Computed values

We ran PBEsol ΔSCF on r2SCAN+rVV10 geometries on a surface Pd atom (bonded to 9 Pd, and to Si of the adsorbate; 0.1 Å above the adsorbate-free surface's top heavy atom; one of 3 alike) beside reacted SiCl4 (split into Cl3Si (on Pd) and Cl (on Pd)) on clean (111) surface of palladium (θ = 0.95 nm⁻²) (remark: its lab check passed, but had no case like this; other products may be lower) and found that its BE(Pd 3d5/2) relative to the Fermi edge with single-line experimental calibration is 335.27 eV and its Pd 3d5/2 core-level shift with respect to the substrate line is 0.19 eV.